Calculated properties

[r2SCAN] HfMgCa3Si3O12 [No. 206]: atomic volume = 11.4 Å³/atom
[r²SCAN+rVV10] Al2La3Se7 [No. 143]: net magnetic moment μ = 0.00 μB/atom
[r2SCAN] Al7ZnCo8 [No. 221]: net magnetic moment μ = 0.00 μB/atom
[r²SCAN+rVV10] Sn4Lu4BaSe [No. 59], (001) surface plane: surface energy γ = 0.43 J m⁻²
[LDA against the same structure relaxed again] ZrMnAl [Imma], compare: structure: LDA energy above the lower-energy polymorph in the trial report = 19 meV atom⁻¹
[HSE06 with spin-orbit coupling where it matters, averaged at 300 K, over all directions] Cu2BaSiTe4 [No. 152], carriers: holes: average hole effective mass (HSE06) = 0.49 mₑ
[HSE06+D3] chalcopyrite SnMgSb2: computed band gap Eg = 1.25 eV
[r2SCAN] Sr3La2Te2O12 [P21/c]: theoretical density = 5.70 g/cm³, E_compound − E_competing phases = 30 meV atom⁻¹, cohesive energy (E_coh) = 5.35 eV per atom
[r2SCAN] Zr9Zn8LiN18 [No. 156]: E_f = -1.11 eV per atom
[r²SCAN+U] Mn3NiZnO8 [No. 166]: theoretical density = 4.90 g/cm³, E_compound − E_competing phases = 72 meV atom⁻¹
[HSE06] MgBi2O4 [No. 14]: computed band gap Eg = 3.62 eV
[r²SCAN+rVV10] Sn3Ba9K2O4 [No. 65]: atomic volume = 31.1 Å³/atom
[r2SCAN] PdTiCl6 [C2]: computed band gap Eg = 1.36 eV
[r²SCAN, against HSE06's band edges] LaAlO3 (LAO) [No. 140], missing O atom: EC − ED of the O vacancy = 1.03 eV, depth ΔE of the deepest defect level from the closer of Ec and Ev = 1.44 eV
[HSE06] KCsSe2 [No. 59]: computed minimum direct band gap = 2.38 eV, computed band gap in the presence of spin-orbit coupling = 2.08 eV
[BEEF-vdW] Bi2Pd15Ca3 [No. 194]: E_f = -0.44 eV per atom